Computed values

a nonpolar o-phase (Pbcn) Hf$_{0.5}$Zr$_{0.5}$O$_2$ (011) film with 8 layers of metal ions and vacuum on both sides (indices in the a, b, c = 4.9, 5.7, 5.2 Å setting, Hf/Zr alternating plane by plane, after adsorption of 3 H$_2$O per side per 38 Å² cell) was studied in r2SCAN+rVV10 (remark: not checked against measurements; sensitive to the arrangement of H), where its mean nearest-neighbor cation–anion distance in cation layer 7 from the face with higher E$_{vac}$ equals 2.089 Å and its mean nearest-neighbor cation–anion distance in cation layer 8 from the face with higher E$_{vac}$ equals 2.085 Å.